- triclinic Hf3SeS4Te in P1, triclinic: rev-vdW-DF2 mean atomic volume 25 A^3/atom
- Mg3Te2Se in Immm: PBEsol (remark: without LO-TO splitting) maximum zone-center phonon frequency (no LO-TO splitting) 228 cm⁻¹
- monoclinic ZrMo2O8 in C2/c, monoclinic, ε_[010] = -1.6%, uniaxial: PBEsol strain-induced change in total energy 0.554 meV atom⁻¹, uniaxial stress (tension positive) -0.862 GPa
- monoclinic HfZrCrN3 in C2, monoclinic: HSE06 mean atomic volume 11 A^3/atom
- orthorhombic CaScPO in Pmma, orthorhombic: r²SCANh calculated band gap Eg 0.8 eV
- tetragonal Mg3GeSe4 in I-42m, tetragonal: r²SCAN calculated band gap Eg 1.4 eV
- rhombohedral SnGe2C in R3m, rhombohedral: PBEsol incompressibility 89 GPa
- tetragonal ordered AlAs0.8Sb0.2 in I-4m2, tetragonal: GFN1-xTB (tight binding) (remark: without LO-TO splitting) maximum zone-center phonon frequency (no LO-TO splitting) 387 cm⁻¹
- orthorhombic NiCuAl in Cmcm, orthorhombic, +2.4% equibiaxial strain in (010): LDA (remark: without LO-TO splitting) maximum zone-center phonon frequency (no LO-TO splitting) 359 cm⁻¹
- Zn2SSe in I-42d: HSE06 softest optical mode frequency at q = 0 (negative if unstable) 80.36 cm⁻¹
- orthorhombic Ca3ZnO4 in Cmmm, orthorhombic, ε_[001] = -1.6%, uniaxial: PBEsol softest optical mode frequency at q = 0 (negative if unstable) -69.36 cm⁻¹, mean clamped-ion dielectric constant 4.253, long-wavelength index of refraction (isotropic average) 2.062
- La3Ag in P4/mmm: PBEsol softest optical mode frequency at q = 0 (negative if unstable) 43.10 cm⁻¹
- HfPdCuSi2 in I-4m2: PBEsol ρ0λ within the basal plane 16.05 10⁻¹⁶ Ω m², ρ × λ parallel to the c axis 15.38 10⁻¹⁶ Ω m², Poisson's ratio from the Hill-averaged bulk and shear moduli 0.323, longitudinal sound velocity vl (polycrystalline) 5.384 km/s, polycrystalline transverse sound velocity 2.751 km/s, elastic-constant Debye temperature TD 375.4 K
- hexagonal Sc2ZrO in P6_3/mmc, hexagonal: r²SCAN E_f -1.6 eV/atom
- monoclinic ordered In0.5Ga0.5BiS in Cm, monoclinic, applied [001]–[010] shear of +2.25%: r²SCAN+D3(BJ) softest optical mode frequency at q = 0 (negative if unstable) 44.51 cm⁻¹
- trigonal TiMo3S6Te2 in P3m1, trigonal, +3% biaxial strain in (0001), no Poisson relaxation: r²SCAN+D3(BJ) density of states within about 0.4 eV of the Fermi energy 0.221 states/eV per atom, strain-induced change in total energy 24.79 meV atom⁻¹, average in-plane normal stress (+ tensile, − compressive) 6.226 GPa